DFT results

We ran r2SCAN on the (110) surface of W3Fe3N (Fd-3m) (ending in 2 W over FeN) and found that its electron work function is 4.5 eV.

We ran r2SCAN on a (011)-oriented Sr₂Pt₂Cd surface (Immm, orthorhombic) (terminated by Pt over Sr) and found that its electron work function is 2.9 eV.

We ran r2SCAN on the (010) surface of Y4GeSi3 (Pmm2) (ending in Y2Si2 over Y2GeSi) and found that its electron work function is 3.7 eV.

When a (110)-oriented Ni₂FeO₄ surface (Fd3̄m, cubic) (terminated by a half layer of O over a half layer of Ni, a half layer of O and NiFeO₂) is calculated with r2SCAN, the electron work function is 5.5 eV.

We ran r2SCAN on a (101̄0)-oriented TbAl₂Si₂ surface (P3̄m1, trigonal) (terminated by a half layer of Tb over AlSi) and found that its electron work function is 3.1 eV.

When a (0001)-oriented Zr₃TiZn₈ surface (R3m, rhombohedral) (terminated by Zr over Zn) is calculated with r2SCAN, the electron work function is 3.5 eV.

When a (101̄1)-oriented hexagonal Mn₃Ga surface (terminated by 2 Mn over MnGa) is calculated with r2SCAN, the electron work function is 3.9 eV.

When a (001)-oriented Ba₅Au₂In surface (I4/mcm, tetragonal) (terminated by In over 2 Ba) is calculated with r2SCAN, the electron work function is 3.5 eV.

When a (0001)-oriented Tb₂Co₂I surface (P6₃/mmc, hexagonal) (terminated by Tb over Co) is calculated with r2SCAN, the electron work function is 3.2 eV.

We ran r2SCAN on a (111)-oriented LuCu₅ surface (F4̄3m, cubic) (terminated by Lu over Cu) and found that its electron work function is 3.4 eV.

When a (001)-oriented Y₇In₃N₂ surface (Cmmm, orthorhombic) (terminated by Y₅N₂ over Y₂In₃) is calculated with r2SCAN, the electron work function is 3.3 eV.

When a (100)-oriented MgHfZrPd surface (P4mm, tetragonal) (terminated by a half layer of ZrPd over MgHf) is calculated with r2SCAN, the electron work function is 3.6 eV.

When a (111)-oriented Bi₂Ru₂O₇ surface (Fd3̄m, cubic) (terminated by 3 O over BiRu₃) is calculated with r2SCAN, the electron work function is 3.6 eV.

We ran r2SCAN on a (111)-oriented rocksalt LuSe surface (Fm3̄m, cubic) (terminated by Se over Lu) and found that its electron work function is 4.8 eV.

When a (001)-oriented Y₂Pd surface (Pnma, orthorhombic) (terminated by Y over YPd) is calculated with r2SCAN, the electron work function is 2.8 eV.

When the (010) surface of Pt3Cd (Cmmm) (ending in half a plane of Pt over PtCd) is calculated with r2SCAN, the electron work function is 5.0 eV.

We ran r2SCAN on a (001)-oriented Nb₂Ir₂InSb surface (I4̄2d, tetragonal) (terminated by Nb₂InSb over 2 Ir) and found that its electron work function is 4.1 eV.

We ran r2SCAN on a (100)-oriented BaMgSi surface (P4/nmm, tetragonal) (terminated by BaMgSi over BaMgSi) and found that its electron work function is 2.6 eV.

When a (100)-oriented Ni₂VSn surface (C2/m, monoclinic) (terminated by a half layer of Sn over Ni) is calculated with r2SCAN, the electron work function is 4.8 eV.

When the (001) surface of Ti5NbSb2 (P-4m2) (ending in Ti over Sb) is calculated with r2SCAN, the electron work function is 3.1 eV.

When a (111)-oriented MnAl₁₀ surface (Fd3̄m, cubic) (terminated by 3 Al over 3 Al and 6 Al) is calculated with r2SCAN, the electron work function is 4.3 eV.

When a (0001)-oriented TmCuGe surface (P6₃/mmc, hexagonal) (terminated by CuGe over Tm) is calculated with r2SCAN, the electron work function is 4.9 eV.

We ran r2SCAN on a (101̄0)-oriented α-MnAs surface (terminated by As over 2 Mn) and found that its electron work function is 4.9 eV.

When a (001)-oriented MgV₆O₁₅ surface (Cm, monoclinic) (terminated by a half layer of O over VO) is calculated with r2SCAN, the electron work function is 5.3 eV.